First-principles data

- SiO2(101) (α-cristobalite, 4.9 single silanols/nm²), reaction O-SiH(NMe2)2* + NH3 → O-Si(NH2)(NMe2)2* + H2 (co-reactant's ligand exchange; following O-H* + SiH(NMe2)3 → O-SiH(NMe2)2* + HNMe2; the grafted Si is bonded to one O of the surface), computational cell spanning 1.63 nm^2: transition-state theory on r²SCAN+rVV10 (remark: this method missed its lab check on barriers; a higher saddle may lie on the way) log10(r/s⁻¹) per free site from the gas at 1 Torr and 100 °C -10.6, log10(r/s⁻¹) per free site from the gas at 1 Torr and 200 °C -8.1, log10(r/s⁻¹) per free site from the gas at 1 Torr and 300 °C -6.4, log10(r/s⁻¹) per free site from the gas at 1 Torr and 400 °C -5.3, log10(k/s⁻¹) from the adsorbed state at 100 °C -8.5, log10(k/s⁻¹) from the adsorbed state at 200 °C -4.4
- otherwise H-covered Si(001)-2×1 with rebonded SB steps, reaction Ge2H6(g) → Ge2H5* + H* (dissociative adsorption) at the two atoms of the upper terrace's last dimer (bare Si and bare Si), 4.73 nm² cell: transition-state theory on HSE06-D3(BJ)//r²SCAN+rVV10 with a ωB97M-V cluster correction (remark: r2SCAN+rVV10 missed its lab check on barriers) log10(rate/s⁻¹) per free site from the gas at 1 Torr, 400 °C 2.5, log10(rate/s⁻¹) per free site from the gas at 1 Torr, 600 °C 2.2, log10(rate/s⁻¹) per free site from the gas at 1 Torr, 800 °C 2.1, log10(rate/s⁻¹) per free site from the gas at 1 Torr, 1000 °C 2.1, log10(k/s⁻¹) from the adsorbed state at 400 °C 10.4, log10(k/s⁻¹) from the adsorbed state at 600 °C 10.8
- β-phase Si3N4 (0001) surface functionalized with fluorine at 6.0 atoms/nm² and NH at 6.0 groups/nm², etch step (*N)2(*NH)SiF + HF(g) → (*N)(*NH)SiF2 + *NH (HF breaking the Si-N back bond (to *N)), lateral cell size: 1.50 nm²: transition-state theory on HSE06-D3(BJ)//r²SCAN+rVV10 with a ωB97M-V cluster correction (remark: r2SCAN+rVV10 missed its lab check on barriers) log10(r/s⁻¹) for barrier crossing per vacant site from the gas at 1 Torr and 25 °C -15.3, log10(r/s⁻¹) for barrier crossing per vacant site from the gas at 1 Torr and 250 °C -7.8, log10(r/s⁻¹) for barrier crossing per vacant site from the gas at 1 Torr and 600 °C -3.8, log10(k/s⁻¹) for barrier crossing from the adsorbed state at 25 °C -8.1
- fluorinated (111) surface of cubic bixbyite In2O3, 3.4 F atoms/nm², ligand transfer F* + Zn(CH3)2 → CH3* + ZnF(CH3), which hands CH3 to a top In atom (originally bonded to 3 O and 3 F), in-plane supercell area: 1.78 nm2: transition-state theory on HSE06-D3(BJ)//r²SCAN+rVV10 (remark: r2SCAN+rVV10 missed its lab check on barriers; a higher saddle may lie on the way; the barrier may be largely the molecule's release from another site; the products lie above the transition state) log10(rate/s⁻¹) per free site, from the gas at 1 Torr and 150 °C -2.3, log10(rate/s⁻¹) per free site, from the gas at 1 Torr and 250 °C -1.7, log10(rate/s⁻¹) per free site, from the gas at 1 Torr and 350 °C -1.2
- Ge(110), with one H on each top Ge atom, etch step (*Ge)(*GeH)2Ge(CH3) + HF(g) → (*Ge)(*GeH)GeF(CH3) + *GeH2 (HF breaking the Ge-Ge chain bond), 1.36 nm² cell: transition-state theory on RPBE//r²SCAN+rVV10 (remark: r2SCAN+rVV10 missed its lab check on barriers) log10(r/s⁻¹) for barrier crossing per vacant site from the gas at 1 Torr and 25 °C -34.9, log10(r/s⁻¹) for barrier crossing per vacant site from the gas at 1 Torr and 250 °C -18.6, log10(r/s⁻¹) for barrier crossing per vacant site from the gas at 1 Torr and 600 °C -9.8
- Cl-terminated m-HfO2(-111) (9.2 Cl nm⁻²), ligand transfer Cl* + Zn(CH3)2 → CH3* + ZnCl(CH3), which hands CH3 to a top Hf atom (originally bonded to 4 O and 3 Cl), in-plane supercell area: 1.31 nm2: transition-state theory on RPBE//r²SCAN+rVV10 (remark: r2SCAN+rVV10 missed its lab check on barriers; includes the strain of a crowded layer) log10(rate/s⁻¹) per free site, from the gas at 1 Torr and 150 °C -20.3, log10(rate/s⁻¹) per free site, from the gas at 1 Torr and 250 °C -16.3, log10(rate/s⁻¹) per free site, from the gas at 1 Torr and 350 °C -13.5